rev-vdW-DF2 predicts that the C(CF$_3$)CHC(CF$_3$)OSiO ring adsorbed on Ir(111) has a shortest C-Ir distance (adsorbate C, surface Ir) of 2.17 Å, a shortest O-Ir distance (adsorbate O, surface Ir) of 2.26 Å, a shortest Si-Ir distance (adsorbate Si, surface Ir) of 2.32 Å, a length of the longest F-C bond within the adsorbed species of 1.36 Å, a maximum C-C bond length within the adsorbate of 1.55 Å and a length of the longest C-O bond within the adsorbed species of 1.47 Å.